First-principles data

1. orthorhombic BaNi5Sb3 (space group Cmcm, No. 63): r²SCAN C_abs/V of a small sphere in water (400–700 nm) 26 μm²/μm³, C_abs/V of a small sphere in water (700–1350 nm) 6.3 μm²/μm³
2. monoclinic Y3Pd3Al8 (space group C2/m, No. 12): r²SCAN C_abs/V of a small sphere in water (400–700 nm) 16 μm²/μm³, C_abs/V of a small sphere in water (700–1350 nm) 4.6 μm²/μm³
3. tetragonal Dy2Pd2Cd (space group P4/mbm, No. 127): r²SCAN C_abs/V of a small sphere in water (400–700 nm) 22 μm²/μm³, C_abs/V of a small sphere in water (700–1350 nm) 5.7 μm²/μm³
4. monoclinic ordered Hf0.5Zr1.5S3 (space group C2/m, No. 12): r²SCAN C_abs/V of a small sphere in water (400–700 nm) 25 μm²/μm³, C_abs/V of a small sphere in water (700–1350 nm) 11 μm²/μm³
5. Sc2C (space group R-3m): r²SCAN C_abs/V of a small sphere in water (400–700 nm) 19 μm²/μm³, C_abs/V of a small sphere in water (700–1350 nm) 7.3 μm²/μm³
6. CaAgAu2Ga2 (space group P-3m1): r²SCAN C_abs/V of a small sphere in water (400–700 nm) 22 μm²/μm³, C_abs/V of a small sphere in water (700–1350 nm) 4.9 μm²/μm³
7. orthorhombic MgAl5 (space group Amm2, No. 38): r²SCAN C_abs/V of a small sphere in water (400–700 nm) 2.3 μm²/μm³, C_abs/V of a small sphere in water (700–1350 nm) 0.64 μm²/μm³
8. Ti3Ga2Al3 (space group Pmmm): r²SCAN C_abs/V of a small sphere in water (400–700 nm) 14 μm²/μm³, C_abs/V of a small sphere in water (700–1350 nm) 5.4 μm²/μm³
9. hexagonal Hf5Ge4 (space group P63/mcm, No. 193): r²SCAN C_abs/V of a small sphere in water (400–700 nm) 13 μm²/μm³, C_abs/V of a small sphere in water (700–1350 nm) 5.0 μm²/μm³
10. cubic Rb4NaMg3F12 (space group Im-3m, No. 229): r²SCAN C_abs/V of a small sphere in water (400–700 nm) 0.14 μm²/μm³, C_abs/V of a small sphere in water (700–1350 nm) 1.0 μm²/μm³
11. Ca2RuIr3Ga4 (space group P-4m2): r²SCAN C_abs/V of a small sphere in water (400–700 nm) 17 μm²/μm³, C_abs/V of a small sphere in water (700–1350 nm) 4.5 μm²/μm³
12. Y3Mg2C (space group Cmmm): r²SCAN C_abs/V of a small sphere in water (400–700 nm) 24 μm²/μm³, C_abs/V of a small sphere in water (700–1350 nm) 6.3 μm²/μm³
13. trigonal Nb3V4Sn2 (space group P-3m1, No. 164): r²SCAN C_abs/V of a small sphere in water (400–700 nm) 8.2 μm²/μm³, C_abs/V of a small sphere in water (700–1350 nm) 3.6 μm²/μm³
14. tetragonal Hf2Pd3Pt (space group P4mm, No. 99): r²SCAN C_abs/V of a small sphere in water (400–700 nm) 12 μm²/μm³, C_abs/V of a small sphere in water (700–1350 nm) 8.2 μm²/μm³
15. PdPtCu2 (space group P4/mmm): r²SCAN C_abs/V of a small sphere in water (400–700 nm) 18 μm²/μm³, C_abs/V of a small sphere in water (700–1350 nm) 4.2 μm²/μm³
16. Hf2Sb (space group I4/mmm): r²SCAN C_abs/V of a small sphere in water (400–700 nm) 8.9 μm²/μm³, C_abs/V of a small sphere in water (700–1350 nm) 4.2 μm²/μm³
17. cubic Ba12Ga3O4 (space group Im-3, No. 204): r2SCAN+rVV10 C_abs/V of a small sphere in water (400–700 nm) 30 μm²/μm³, C_abs/V of a small sphere in water (700–1350 nm) 9.9 μm²/μm³
18. V2InC (space group R-3m): r²SCAN C_abs/V of a small sphere in water (400–700 nm) 12 μm²/μm³, C_abs/V of a small sphere in water (700–1350 nm) 4.9 μm²/μm³
19. Ba2AuSi3 (space group Fmmm): r²SCAN C_abs/V of a small sphere in water (400–700 nm) 12 μm²/μm³, C_abs/V of a small sphere in water (700–1350 nm) 5.6 μm²/μm³
20. tetragonal Y2PdGa7 (space group P4mm, No. 99): r²SCAN C_abs/V of a small sphere in water (400–700 nm) 11 μm²/μm³, C_abs/V of a small sphere in water (700–1350 nm) 3.4 μm²/μm³
21. LaCuAl2 (space group Cmcm): r²SCAN C_abs/V of a small sphere in water (400–700 nm) 18 μm²/μm³, C_abs/V of a small sphere in water (700–1350 nm) 7.2 μm²/μm³
22. tetragonal Y4GaS3 (space group I4/mmm, No. 139): r²SCAN C_abs/V of a small sphere in water (400–700 nm) 24 μm²/μm³, C_abs/V of a small sphere in water (700–1350 nm) 8.5 μm²/μm³
23. rhombohedral ScTiP2 (space group R-3m, No. 166): r²SCAN C_abs/V of a small sphere in water (400–700 nm) 14 μm²/μm³, C_abs/V of a small sphere in water (700–1350 nm) 8.6 μm²/μm³
24. Pd8Au2P (space group Immm): r²SCAN C_abs/V of a small sphere in water (400–700 nm) 19 μm²/μm³, C_abs/V of a small sphere in water (700–1350 nm) 4.4 μm²/μm³